First-principles data

Q: What does GGA-PBEsol give for the (0001) D019 WIr3 surface (8.8 Å thick film)?
A: The WF is 5.44 eV.